crystal; space group; case; theory; remark; result
(100) Pt8Sn surface; I4/mmm, tetragonal; 8.4 Å film; r2SCAN+D3(BJ)+SOC; -; work function 5.2 eV
NbVMn2; P4/mmm, tetragonal; -; GGA-PBEsol; doubtful; average electron speed at the Fermi level 3.898 10⁵ m/s